{"formula": "hexagonal FeGa3Ta2", "sg": "P6_3/mmc", "xc": "r²SCAN", "Ta 5d PDOS at E_F (states/eV/Ta atom)": 0.39, "Fe 3d PDOS at E_F (states/eV/Fe atom)": 0.60, "Ga 4s PDOS at E_F (states/eV/Ga atom)": 0.009, "Ga 4p PDOS at E_F (states/eV/Ga atom)": 0.079}
{"formula": "tetragonal In6Ir4Sr", "sg": "I-42m", "xc": "r²SCAN", "Sr 4d PDOS at E_F (states/eV/Sr atom)": 0.29, "Ir 5d PDOS at E_F (states/eV/Ir atom)": 0.69, "In 5s PDOS at E_F (states/eV/In atom)": 0.065, "In 5p PDOS at E_F (states/eV/In atom)": 0.54}
{"formula": "orthorhombic CaGaSb", "sg": "Cmcm", "xc": "r2SCAN+rVV10", "Ca 3d PDOS at E_F (states/eV/Ca atom)": 0.049, "Ga 4s PDOS at E_F (states/eV/Ga atom)": 0.060, "Ga 4p PDOS at E_F (states/eV/Ga atom)": 0.067, "Sb 5s PDOS at E_F (states/eV/Sb atom)": 0.001, "Sb 5p PDOS at E_F (states/eV/Sb atom)": 0.049}
{"formula": "cubic CoCuGaMn", "sg": "F-43m", "xc": "r²SCAN", "Mn 3d PDOS at E_F (states/eV/Mn atom)": 0.40, "Co 3d PDOS at E_F (states/eV/Co atom)": 0.46, "Cu 3d PDOS at E_F (states/eV/Cu atom)": 0.13, "Ga 4s PDOS at E_F (states/eV/Ga atom)": 0.051, "Ga 4p PDOS at E_F (states/eV/Ga atom)": 0.26}
{"formula": "Ca3Au3Ga2", "sg": "Cmcm", "xc": "r²SCAN", "Ca 3d PDOS at E_F (states/eV/Ca atom)": 0.46, "Au 5d PDOS at E_F (states/eV/Au atom)": 0.080, "Ga 4s PDOS at E_F (states/eV/Ga atom)": 0.035, "Ga 4p PDOS at E_F (states/eV/Ga atom)": 0.71}
{"formula": "tetragonal Mg8Rh", "sg": "I4/mmm", "xc": "r²SCAN", "Rh 4d PDOS at E_F (states/eV/Rh atom)": 0.50}
{"formula": "orthorhombic DyGePt", "sg": "Pnma", "xc": "r²SCAN", "Dy 5d PDOS at E_F (states/eV/Dy atom)": 0.47, "Pt 5d PDOS at E_F (states/eV/Pt atom)": 0.23, "Ge 4s PDOS at E_F (states/eV/Ge atom)": 0.026, "Ge 4p PDOS at E_F (states/eV/Ge atom)": 0.37}
{"formula": "monoclinic FrPbTl", "sg": "Cm", "xc": "r²SCAN", "Tl 6s PDOS at E_F (states/eV/Tl atom)": 0.033, "Tl 6p PDOS at E_F (states/eV/Tl atom)": 0.66, "Pb 6s PDOS at E_F (states/eV/Pb atom)": 0.017, "Pb 6p PDOS at E_F (states/eV/Pb atom)": 0.38}
{"formula": "La2Ni4GaP3", "sg": "P-4m2", "xc": "r²SCAN", "La 5d PDOS at E_F (states/eV/La atom)": 0.44, "La 4f PDOS at E_F (states/eV/La atom)": 0.093, "Ni 3d PDOS at E_F (states/eV/Ni atom)": 0.55, "Ga 4s PDOS at E_F (states/eV/Ga atom)": 0.090, "Ga 4p PDOS at E_F (states/eV/Ga atom)": 0.30, "P 3p PDOS at E_F (states/eV/P atom)": 0.29}
{"formula": "trigonal BaGa2Pt2Y", "sg": "P-3m1", "xc": "r²SCAN", "Ba 5d PDOS at E_F (states/eV/Ba atom)": 0.50, "Y 4d PDOS at E_F (states/eV/Y atom)": 0.56, "Pt 5d PDOS at E_F (states/eV/Pt atom)": 0.22, "Ga 4s PDOS at E_F (states/eV/Ga atom)": 0.031, "Ga 4p PDOS at E_F (states/eV/Ga atom)": 0.75}
{"formula": "Cs3Ag2NiCl9", "sg": "P-3m1", "xc": "r2SCAN+U+rVV10", "Ag 4d PDOS at E_F (states/eV/Ag atom)": 0.65, "Ni 3d PDOS at E_F (states/eV/Ni atom)": 0.10, "Cl 3p PDOS at E_F (states/eV/Cl atom)": 0.27}
{"formula": "orthorhombic Mn2S4Ti", "sg": "Imma", "xc": "r²SCAN", "Mn 3d PDOS at E_F (states/eV/Mn atom)": 0.14, "Ti 3d PDOS at E_F (states/eV/Ti atom)": 0.59, "S 3p PDOS at E_F (states/eV/S atom)": 0.10}
{"formula": "monoclinic BaCa2Cu3O9SrTl", "sg": "Pm", "xc": "r²SCAN", "O 2p PDOS at E_F (states/eV/O atom)": 0.15}
{"formula": "orthorhombic IrNbTa14", "sg": "Cmmm", "xc": "r²SCAN", "Ta 5d PDOS at E_F (states/eV/Ta atom)": 0.86, "Nb 4d PDOS at E_F (states/eV/Nb atom)": 0.93, "Ir 5d PDOS at E_F (states/eV/Ir atom)": 0.28}
{"formula": "monoclinic InNZr4", "sg": "P2/m", "xc": "r²SCAN", "Zr 4d PDOS at E_F (states/eV/Zr atom)": 0.70, "In 5s PDOS at E_F (states/eV/In atom)": 0.018, "In 5p PDOS at E_F (states/eV/In atom)": 0.20, "N 2p PDOS at E_F (states/eV/N atom)": 0.067}
{"formula": "monoclinic AgSbSn2Te4", "sg": "P2/m", "xc": "r2SCAN+rVV10", "Te 5p PDOS at E_F (states/eV/Te atom)": 0.13}
{"formula": "cubic BiMg3", "sg": "Pm-3m", "xc": "r²SCAN", "Bi 6s PDOS at E_F (states/eV/Bi atom)": 0.039, "Bi 6p PDOS at E_F (states/eV/Bi atom)": 0.23}
{"formula": "Sc2RhSi", "sg": "Amm2", "xc": "r²SCAN", "Sc 3d PDOS at E_F (states/eV/Sc atom)": 0.62, "Rh 4d PDOS at E_F (states/eV/Rh atom)": 0.45, "Si 3p PDOS at E_F (states/eV/Si atom)": 0.56}
{"formula": "tetragonal AsSnTi", "sg": "P4/nmm", "xc": "r²SCAN", "Ti 3d PDOS at E_F (states/eV/Ti atom)": 1.05, "Sn 5s PDOS at E_F (states/eV/Sn atom)": 0.046, "Sn 5p PDOS at E_F (states/eV/Sn atom)": 0.42, "As 4s PDOS at E_F (states/eV/As atom)": 0.012, "As 4p PDOS at E_F (states/eV/As atom)": 0.16}
{"formula": "cubic Rh16Si7Zr6", "sg": "Fm-3m", "xc": "r²SCAN", "Zr 4d PDOS at E_F (states/eV/Zr atom)": 0.63, "Rh 4d PDOS at E_F (states/eV/Rh atom)": 0.43, "Si 3p PDOS at E_F (states/eV/Si atom)": 0.32}
{"formula": "YbCoIn5", "sg": "P4/mmm", "xc": "r²SCAN", "Yb 5d PDOS at E_F (states/eV/Yb atom)": 0.27, "Yb 4f PDOS at E_F (states/eV/Yb atom)": 0.43, "Co 3d PDOS at E_F (states/eV/Co atom)": 0.70, "In 5s PDOS at E_F (states/eV/In atom)": 0.026, "In 5p PDOS at E_F (states/eV/In atom)": 0.17}
{"formula": "Tb8Rh5C12", "sg": "C2/m", "xc": "r²SCAN", "Tb 5d PDOS at E_F (states/eV/Tb atom)": 0.26, "Rh 4d PDOS at E_F (states/eV/Rh atom)": 0.24, "C 2p PDOS at E_F (states/eV/C atom)": 0.12}
{"formula": "Fe2Pd4Au3", "sg": "C2/m", "xc": "r²SCAN", "Fe 3d PDOS at E_F (states/eV/Fe atom)": 1.21, "Pd 4d PDOS at E_F (states/eV/Pd atom)": 0.42, "Au 5d PDOS at E_F (states/eV/Au atom)": 0.12}
{"formula": "orthorhombic NiPd2Ti3", "sg": "Cmmm", "xc": "r²SCAN", "Ti 3d PDOS at E_F (states/eV/Ti atom)": 1.25, "Ni 3d PDOS at E_F (states/eV/Ni atom)": 0.75, "Pd 4d PDOS at E_F (states/eV/Pd atom)": 0.27}